With SevenNet-l3i5+D3(BJ) (machine-learned potential), we obtain for the Mg(Al) defect (site 2 of 4) in Al2GaInN4 [Cm, No. 8] (1 in 8) a substitution energy of 2.25 eV.

Calculations on N substituting for O (site 2 of 4) in YTaO4 [P21] (1 in 16) with r2SCAN+D3(BJ)-ATM (remark: doubtful: it includes the strain energy of another functional's geometry) yield a substitution energy of 5.17 eV.

Calculations on the Zn(Ni) defect in Ni2Pd [I4/mmm, No. 139] (1 in 18) with r2SCAN meta-GGA (remark: doubtful: it includes the strain energy of another functional's geometry) yield a substitution energy of -0.81 eV.

With optB88-vdW, we obtain for the S(Se) defect in 2H-WSe2 (1 in 16) (remark: doubtful: it includes the strain energy of another functional's geometry) a substitution energy of -0.82 eV.

With DFT (PBEsol), we obtain for the Mo(Fe) defect (14-fold site) in Al2Fe6C [P4/mmm, No. 123] (1 in 24) a substitution energy of 1.05 eV.

Calculations on the N(O) defect (3-fold site) in ZnMgGe2O6 [R3, No. 146] (1 in 24) with DFT (PBEsol) yield a substitution energy of 4.90 eV.

With PBE+D3(BJ), we obtain for the S(N) defect (site 7 of 8) in ordered Ge1.5Si1.5N4 [Pm, No. 6] (1 in 16) (remark: doubtful: it includes the strain energy of another functional's geometry) a substitution energy of 3.31 eV.

Calculations on the Hg(Al) defect in ordered Al0.25Ga0.75As [Pm-3m, No. 221] (1 in 4) with DFT (PBE) (remark: doubtful: it includes the strain energy of another functional's geometry) yield a substitution energy of 0.33 eV.